DFT results

formula	symmetry	method	result
Ti2CuSb3	P-4m2, tetragonal	r²SCAN	modulus of the copper nuclear quadrupole coupling e²Qq/h 10.2 MHz; maximum copper nuclear quadrupole resonance (NQR) frequency 5.11 MHz
Hf2CuGa2	C2/m	r²SCAN	imaginary part of the dielectric constant due to interband transitions at 0.5 eV 39; imaginary part of the dielectric constant due to interband transitions at 0.75 eV 42; imaginary part of the dielectric constant due to interband transitions at 1 eV 39; imaginary part of the dielectric constant due to interband transitions at 1.25 eV 30; imaginary part of the dielectric constant due to interband transitions at 1.5 eV 23; imaginary part of the dielectric constant due to interband transitions at 2 eV 15
CsSrNbS4	P21/m, monoclinic	r2SCAN+rVV10	energy offset between the first and second valence bands 0.01 eV
Sc4W2Sn3C3	C2/c	r²SCAN	ΔE_f -0.57 eV per atom
LiMnVF6	P321, trigonal	HSE	calculated direct band gap 3.70 eV
Hf4CuIn	P4/mmm	r²SCAN	modulus of rigidity 60.9 GPa; Young's modulus E 155 GPa; lateral contraction ratio ν 0.27; crystal density 12.2 g/cm^3; bulk modulus 113 GPa; A_U 0.60
Sr2RhAl2	R-3m, rhombohedral	r²SCAN	plasma energy 3.28 eV; v_F,rms 5.87 ×10⁵ m/s; product of resistivity and mean free path 31.4 ×10⁻¹⁶ Ω m²; min. plasma freq. 0.82 eV; maximum Drude plasma frequency 3.97 eV; ρλ product along the best axis 22.1 ×10⁻¹⁶ Ω m²
Sc2Au4ZnSn	R-3m, rhombohedral	r²SCAN	mean Bader atomic volume of scandium 10.6 Å^3; mean Bader atomic volume of gold 23.3 Å^3; mean Bader atomic volume of zinc 12.6 Å^3; mean Bader atomic volume of tin 20.6 Å^3
Y2CuAs2	P63/mmc, hexagonal	r²SCAN	N(E_F) 0.32 per eV per atom
PbCd2Ni2O6	C2/m	r2SCAN+U shifted to the HSE06 gap	calculated energy difference ΔE (absorption onset minus band gap) 1.15 eV; photon energy hν at the 10 per micron onset of direct absorption 3.33 eV; direct optical absorption coefficient α at λ = 589 nm 0.15 per μm; theoretical maximum power conversion efficiency of a 0.5 μm thick solar cell from direct absorption 7.5 %
FrBrF4	Immm, orthorhombic	HSE	calculated band gap E_g 5.15 eV
Ca4MgAl2	R-3m, rhombohedral	r²SCAN	plasma energy 1.83 eV; v_F,rms 2.14 ×10⁵ m/s; product of resistivity and mean free path 38.0 ×10⁻¹⁶ Ω m²; min. plasma freq. 1.80 eV; maximum Drude plasma frequency 1.85 eV; ρλ product along the best axis 37.1 ×10⁻¹⁶ Ω m²